amorphous HfO2 with 6.7 OH per nm², methoxo(methyl)bis(methylcyclopentadienyl)hafnium adsorbed on a full inhibitor layer of trimethoxy(propyl)silane (bound by Si(nPr)(OMe)3 + H* → SiC5H13O2* + CH4O; 2.5 per nm²), 1.19 nm² cell, gas at 10 Pa; transition-state theory on ωB97M-V//r2SCAN+rVV10 (remark: not checked against measurements; one patch of a glass that a learned potential made; with estimated vibrations); log10 of the fractional coverage of physisorbed or chemisorbed intact molecules in equilibrium with the gas at 250 °C, not counting reactions: -6.3
non-crystalline SiO2 with 4.1 surface OH groups per square nanometer, trimethylindium adsorbed on a full inhibitor layer of (dimethylamino)trimethylsilane (bound by SiMe3(NMe2) + H* → SiC3H9* + C2H7N; 2.8 per nm²), less one molecule per cell,, 1.45 nm² supercell, gas pressure 10 Pa; transition-state theory on optB88-vdW//r2SCAN+rVV10 (remark: not checked against measurements; one patch of a glass that a learned potential made; the slab has a lower form; with estimated vibrations); log10 of the fractional coverage of physisorbed or chemisorbed intact molecules in equilibrium with the gas at 250 °C, not counting reactions: -7.8
amorphous Si3N4 with 4.3 NH2 and 4.3 NH per nm², bis(cyclopentadienyl)dihydridomolybdenum adsorbed, 1.16 nm² cell, gas at 10 Pa; transition-state theory on HSE06-D3(BJ)//r2SCAN+rVV10 (remark: not checked against measurements; one patch of a glass that a learned potential made; the slab has a lower form); log10 of the fractional coverage of physisorbed or chemisorbed intact molecules in equilibrium with the gas at 250 °C, not counting reactions: -4.6
bare Ru(0001), HfCl4 adsorbed on a full inhibitor layer of pivalic acid (bound by tBuCOOH → C5H9O2* + ½ H2; 3.8 per nm²), less one molecule per cell,, 1.57 nm² cell, gas at 10 Pa; transition-state theory on rev-vdW-DF2//r2SCAN+rVV10 (remark: not checked against measurements; it binds more strongly between the inhibitors; with estimated vibrations); log10 of the fractional coverage of physisorbed or chemisorbed intact molecules in equilibrium with the gas at 250 °C, not counting reactions: -9.1
bare Cu(111), (cyclopentadienyl)tris(dimethylamido)hafnium adsorbed on a full inhibitor layer of 2,2,6,6-tetramethyl-3,5-heptanedione (enol) (bound by Hthd → C11H19O2* + ½ H2; 1.3 per nm²), 1.48 nm² cell, gas at 10 Pa; transition-state theory on rev-vdW-DF2//r2SCAN+rVV10 (remark: not checked against measurements; the inhibitors move aside, over an unknown barrier; with estimated vibrations); log10 of the fractional coverage of physisorbed or chemisorbed intact molecules in equilibrium with the gas at 250 °C, not counting reactions: -8.6
non-crystalline Al2O3 with 7.2 surface OH groups per square nanometer, tricarbonyl(cycloheptatriene)molybdenum adsorbed on a full inhibitor layer of acetylacetone (enol) (bound by Hacac + OH* → C5H7O2* + H2O; 3.6 per nm²), less one molecule per cell,, 1.11 nm² supercell, gas pressure 10 Pa; transition-state theory on ωB97M-V//r2SCAN+rVV10 (remark: not checked against measurements; one patch of a glass that a learned potential made; the slab has a lower form; with estimated vibrations); log10 of the fractional coverage of physisorbed or chemisorbed intact molecules in equilibrium with the gas at 250 °C, not counting reactions: -7.1
clean (100)-oriented TiN surface, MoCl5 adsorbed on a full inhibitor layer of ethanol (bound by EtOH → C2H5O* + ½ H2; 6.7 per nm²), 1.78 nm² supercell, gas pressure 10 Pa; transition-state theory on rev-vdW-DF2//r2SCAN+rVV10 (remark: not checked against measurements; each molecule is taken to wait as the bound ion; the adsorbed precursor is ionized, so this holds only at about one per cell; with estimated vibrations); log10 of the fractional coverage of physisorbed or chemisorbed intact molecules in equilibrium with the gas at 400 °C, not counting reactions: -4.6
bare W(110) surface, tricarbonyl(cycloheptatriene)molybdenum adsorbed on a full inhibitor layer of acetic acid (bound by AcOH → C2H3O2* + ½ H2; 7.4 per nm²), less one molecule per cell,, 1.48 nm² supercell, gas pressure 10 Pa; transition-state theory on r2SCAN+rVV10 (remark: not checked against measurements; with estimated vibrations); log10 of the fractional coverage of physisorbed or chemisorbed intact molecules in equilibrium with the gas at 250 °C, not counting reactions: -9.7
bare Mo(110), MoCl5 adsorbed on a full inhibitor layer of ethanethiol (bound by EtSH → C2H5S* + ½ H2; 5.9 per nm²), less one molecule per cell,, 1.54 nm² cell, gas at 10 Pa; transition-state theory on rev-vdW-DF2//r2SCAN+rVV10 (remark: not checked against measurements; the inhibitors move aside, over an unknown barrier; with estimated vibrations); log10 of the fractional coverage of physisorbed or chemisorbed intact molecules in equilibrium with the gas at 400 °C, not counting reactions: 0.0
bare WC(0001), ending in W, H2 adsorbed, 0.88 nm² supercell, gas pressure 10 Pa; transition-state theory on r2SCAN+rVV10 (remark: not checked against measurements); log10 of the fractional coverage of physisorbed or chemisorbed intact molecules in equilibrium with the gas at 250 °C, not counting reactions: -5.0
a-WO3 surface (4.1 OH nm⁻²) representing the native oxide of tungsten, MoCl5 adsorbed, 1.46 nm² supercell, gas pressure 10 Pa; transition-state theory on optB88-vdW//r2SCAN+rVV10 (remark: not checked against measurements; one patch of a glass that a learned potential made); log10 of the fractional coverage of physisorbed or chemisorbed intact molecules in equilibrium with the gas at 250 °C, not counting reactions: -1.2